NbTi₂Ge₂(100) slab (P4/mbm), 6.8 Å film by GGA-PBEsol => electronic density of states near the Fermi level (within about 0.2 eV) 1.077 states/eV per atom
Ca2PtAs2, (001) film, about 10 Å thick (on the ordered crystal's own axes), with P for the outermost As by SG4 => electronic density of states near the Fermi level (within about 0.2 eV) 0.575 states/eV per atom
AuNiPd₂(101̄0) slab (R3̄m), 4.8 Å film by GGA-PBEsol => electronic density of states near the Fermi level (within about 0.2 eV) 1.366 states/eV per atom, electron spin polarization in an energy window around EF -63.58 %, largest local magnetic moment (spin contribution) 0.991 μB
SnCu₂Au₂Sb (I4mm) by r2SCAN-L => electronic density of states near the Fermi level (within about 0.2 eV) 0.306 states/eV per atom
Al₃IrTa₂(101̄0) slab (P6₃/mmc), 8.9 Å film by r²SCAN => electronic density of states near the Fermi level (within about 0.2 eV) 0.417 states/eV per atom
Ag₂AuBa₄(110) slab (C2/m), 13.8 Å film by r2SCAN+SOC => electronic density of states near the Fermi level (within about 0.2 eV) 0.775 states/eV per atom
Zr3Mn2Zn (P4/mmm), (101) surface, 12.1 Å film by GAM => electronic density of states near the Fermi level (within about 0.2 eV) 1.161 states/eV per atom, electron spin polarization in an energy window around EF -20.41 %, largest local magnetic moment (spin contribution) 3.937 μB
Au₃Hf₂(100) slab (P4/nmm), 7.0 Å film by HSE06 => electronic density of states near the Fermi level (within about 0.2 eV) 0.406 states/eV per atom
ZnAg₂Sc(110) slab (P4mm), 4.7 Å film by LDA => electronic density of states near the Fermi level (within about 0.2 eV) 0.848 states/eV per atom
AuMoV₂(100) slab (P4/nmm), 9.2 Å film by BEEF-vdW => electronic density of states near the Fermi level (within about 0.2 eV) 1.015 states/eV per atom
NiCo₂TaSi₅(112̄0) slab (P3m1), 5.7 Å film by r²SCAN => electronic density of states near the Fermi level (within about 0.2 eV) 0.512 states/eV per atom
Y2Pt6Al (C2/m), (001) surface, 18.0 Å film by HSE06 => electronic density of states near the Fermi level (within about 0.2 eV) 0.360 states/eV per atom
Hf₂Sb(001) slab (I4/mmm), 14.2 Å film by HSEsol => electronic density of states near the Fermi level (within about 0.2 eV) 0.895 states/eV per atom
InNbTa(100) slab (I4mm), 3.5 Å film by HSE06 => electronic density of states near the Fermi level (within about 0.2 eV) 0.862 states/eV per atom
In₅Ti₄Sc (P4/mmm) by GGA-PBEsol (remark: doubtful) => electronic density of states near the Fermi level (within about 0.2 eV) 0.791 states/eV per atom, electron spin polarization in an energy window around EF 7.87 %, largest local magnetic moment (spin contribution) 0.434 μB
Cu₃Pd, (100) surface slab, about 7 Å thick, with Zn for the outermost Cu by HSE06 => electronic density of states near the Fermi level (within about 0.2 eV) 0.392 states/eV per atom
Pt3In (I4/mmm), (100) surface, 8.1 Å film by GGA-PBEsol => electronic density of states near the Fermi level (within about 0.2 eV) 0.836 states/eV per atom
HfNbCSn(101̄0) slab (P6₃mc), 8.4 Å film by GGA-PBEsol => electronic density of states near the Fermi level (within about 0.2 eV) 0.716 states/eV per atom
TaTe2 (R3m), sheet, 2 layers by rVV10 => electronic density of states near the Fermi level (within about 0.2 eV) 0.976 states/eV per atom
ScNi (Pm-3m) by LDA => electronic density of states near the Fermi level (within about 0.2 eV) 0.633 states/eV per atom, average band velocity magnitude at EF 6.116 10⁵ m/s
Zn₄Pt₅Zr(110) slab (P4/mmm), 4.1 Å film by r²SCAN (remark: doubtful) => electronic density of states near the Fermi level (within about 0.2 eV) 0.441 states/eV per atom
AlZn₂Ca₄(0001) slab (R3̄m), 8.4 Å film by LDA => electronic density of states near the Fermi level (within about 0.2 eV) 0.612 states/eV per atom
PdSrP (P6̄m2) by r²SCAN => electronic density of states near the Fermi level (within about 0.2 eV) 0.430 states/eV per atom, average band velocity magnitude at EF 6.210 10⁵ m/s
Hf2Zr2S5Te3 (Pm), sheet, 2 layers by rVV10 => electronic density of states near the Fermi level (within about 0.2 eV) 0.117 states/eV per atom